DFT results

hybrid DFT (HSE06) run on Ra2GeO4 (I4/mmm), (001) surface, 20.0 Å film finished: ionization energy = 3.6 eV
HISS+SOC run on monoclinic Cu₂InGaSe₂Te₂ (100) (C2), 5.9 Å thick film finished: ionization energy = 5.5 eV
DFT-PBEsol run on tetragonal MgSnBi₂ (110) (I4̄2d), 7.1 Å thick film finished: ionization energy = 4.4 eV
DFT (r2SCAN) run on monoclinic NaMoO₃F (010) (P2₁/m), 3.7 Å thick film finished: ionization energy = 8.4 eV
SCAN run on monoclinic K₂Sn₃Te₅ (100) (C2/m), 20.4 Å thick film finished: ionization energy = 4.0 eV
HSEsol+SOC run on RbLi2InCl6 (R-3), (11-20) surface, 6.4 Å film finished: ionization energy = 8.1 eV
HSEsol run on MgHfO3 (R-3), (10-11) surface, 13.1 Å film finished: ionization energy = 7.4 eV
hybrid DFT (HSE06) run on C₃NH₅Br, I_{Br} in a sheet, with 16.7% iodine (remark: doubtful: the cell isn't fully relaxed) finished: ionization energy = 7.1 eV